r2SCAN+rVV10 run on a free-standing (100) film of 8 cation layers cut from tetragonal (P42/nmc) HfO2, indexed on a 3.6 × 3.6 × 5.2 Å cell, with 4 H2O taken up on each face per 37 Å² cell (remark: not checked against measurements; it may have no barrier to the lower form; some molecules are loosely bound and turn easily; sensitive to the arrangement of H; only metastable) finished: deviation of the cation interplanar spacing d_7,8 from its bulk value (planes indexed from the higher-vacuum-level surface) = -10.9 %